Calculated properties

crystal; case; method; remark; result
4H-SiC; niobium substituting for silicon, 4H polytype, quasi-cubic (k) Si site, neutral, 1 unpaired electron, averaged over directions; HSE06 (partly with r2SCAN force constants) + T-matrix and Boltzmann transport; "the same calculation in r2SCAN missed its lab check; leaves out scattering by the defect's spin or reorientation; rough, as it's largely extrapolated to long waves; rough, as its electronic state depends on the k-points; the force constants are rough"; κL at room temperature with 1 × 10²¹ defects/cm³ 39.7 W/mK
a shorted capacitor of tetragonal (P4mm) PbZr0.5Ti0.5O3 (001) between Cr(001) electrodes; 17 cation planes thick, ending in (Zr,Ti)O2, ordered alloy, bcc Cr strained to fit the film, abrupt single-domain model; RPBE on r2SCAN+rVV10 geometries; "not checked against measurements; carriers spilled into the film in r2SCAN+rVV10, so barriers and fields reflect a pinned band edge, not the interface"; internal electric field along the film normal (positive along the polarization) -1.8 MV/cm
AP-stacked bilayer MgCl₂ along the sliding path from AbC AcB to AbC BaC; sites lettered from the bottom, anions in capitals; HSE06-D3(BJ) on r2SCAN+rVV10 geometries; not checked against measurements; "change in the electrostatic potential offset (upper vacuum plateau minus lower) 19.1 mV; 2D switchable OOP polarization (half the absolute change in dipole moment per area) 0.084 pC/m"
otherwise hydrogen-covered silicon (110) face; "band of the wag of GeH2 bonded to Ge and Si (mixed with the bend of SiH bonded to three Si; one mode per cell) at the reacting site after the step Ge2H6(g) → Ge2H5* + H* (at two bonded surface atoms (bare Si and bare Si)), 1.3 nm² cell"; GGA-PBEsol; the product may have lower forms; harmonic wavenumber 585 1/cm